Computed values

Within r2SCAN, the AsClCu2O4 (1 0 0) surface (space group P2_1/m) (top layer half a layer of Cu, then Cl) is found to have an E_surf of 0.5 J m-2.